Simulation summary

1. PdPtSi₂(010) surface (Pmn2₁), 16.6 Å film: vdW-DF work function 4.88 eV
2. Al₂GaSb₃(11-20) surface (P3m1), 4.3 Å film: r2SCAN+rVV10 conduction band minimum below the vacuum level 3.72 eV
3. C15 V₂Zr, neutral vanadium-on-Zr antisite defect, 24-atom cell: PBEsol (remark: doubtful) N(E) within ~0.4 eV of EF 1.647 states/eV per atom
4. rock salt ZrN (Fm-3m): RPBE N(E) within ~0.2 eV of EF 0.341 states/eV per atom, mean Fermi speed 10.06 10⁵ m/s
5. PbSnCa₄O₈ (P2/m): PBEsol E_f -2.46 eV atom⁻¹
6. Na₂RbBO₃ (Pmmn), Ge-on-B substitution (GeB), 1 in 4: r2SCAN total magnetic moment per cell 1 Bohr magnetons, maximum spin magnetic moment on a single atom 0.238 Bohr magnetons
7. CuPt-ordered Ga2PAs (R3m), (11-20) surface, 7.8 Å film: r2SCAN conduction band minimum below the vacuum level 4.05 eV
8. Cs₂SBr₃I₃ (R3m): SevenNet-l3i5+D3(BJ) (machine-learned potential) average volume per atom 38.4 Å^3/atom
9. wurtzite ZnTe(10-10) surface (P6₃mc), 11.3 Å film: PBE surface energy σ 0.21 J/m² [experiment: ZnTe (F-43m): surface energy 0.56 J/m² ((110) face, fracture energy, fracture experiments)]
10. Al5Ga3B2As10 (R3m): PBE (remark: doubtful: the k-mesh, or the interpolation on it, may be too coarse) length of lattice vector a 3.996 Å, lattice constant c 95.42 Å
11. AlW₂Ti₂C₃ (P3m1): r2SCAN+rVV10 N(E) within ~0.4 eV of EF 0.279 states/eV per atom
12. SnP₃(10-11) surface (R-3m), 16.3 Å film: PBE+D3 (remark: doubtful: it includes the strain energy of another functional's geometry) surface energy σ 0.57 J/m²